Calculations on the (10-11) facet of rhombohedral Li2CaAg2As2 (No. 166) (slab thickness = 3.7 Å) with r2SCAN meta-GGA yield a mean NN distance of 2.637 angstrom, a slab thickness d between the centres of the outermost atoms of 3.541 angstrom and a min. internuclear distance of 2.557 angstrom. With PET-OMat-S (machine-learned potential), we obtain for tetragonal MnAlSi (No. 107) a Hill-averaged shear modulus GH of 130.4 GPa, an E_Hill of 314.7 GPa, a C11 of 301.4 GPa, a C12 of 120.2 GPa, a C13 of 117.4 GPa and a C33 of 294.2 GPa. Calculations on the (010) facet of orthorhombic Nb3V5 (No. 65) (slab thickness = 11.1 Å) with r2SCAN meta-GGA yield a surface energy σ of 2.45 J/m². Calculations on the (101) facet of tetragonal TiNi2Si3 (No. 139) (slab thickness = 11.0 Å) with AM05 yield a WF of 4.34 eV. Calculations on monoclinic Bi2S3O12 (No. 15) with DD-r2SCANH yield a theoretical largest Eg near the Fermi energy of 7.677 eV and a theoretical ε(lowest unoccupied) − ε(highest occupied) of 7.677 eV. Calculations on a neutral Ir vacancy defect in rhombohedral Sc2IrNi3 (No. 166) (24-site supercell) with DFT (PBEsol) yield an electronic density of states near the Fermi level (within about 0.4 eV) of 0.894 states/eV per atom. Calculations on CaNi4Sn2 (I4/mcm) with r2SCAN meta-GGA yield a lattice parameter a of 7.648 angstrom, a c of 7.779 angstrom, a mass density of 7.478 g cm⁻³, a mean NN distance of 2.589 angstrom and a min. internuclear distance of 2.505 angstrom. Calculations on Rh substituting for Ir in Ba3IrC3N3 (P63/m) (1 in 4) with HSE06 hybrid DFT yield a theoretical largest Eg near the Fermi energy of 1.003 eV and a theoretical ε(lowest unoccupied) − ε(highest occupied) of 1.003 eV. With DFT (PBEsol), we obtain for a vanadium substitutional on Ag in chalcopyrite silver aluminum telluride (substituted fraction x = 1/8) a ΔE_sub of 1.81 eV. Calculations on a 2D sheet of monoclinic NbSe2I2 (No. 12) (number of layers: 1) with r2SCAN+D3(BJ) yield an E_vac − E_CBM of 4.09 eV. With OFR2, we obtain for a Pb substitutional on Ge in tetragonal Ti2Ge (No. 139) (substituted fraction x = 1/10) (remark: doubtful: it includes the strain energy of another functional's geometry) a ΔE_sub of 1.83 eV. Calculations on the (10-10) facet of trigonal Mg4Pd2Ag3 (No. 164) (slab thickness = 11.7 Å) with AM05 yield an electronic density of states near the Fermi level (within about 0.2 eV) of 0.381 states/eV per atom.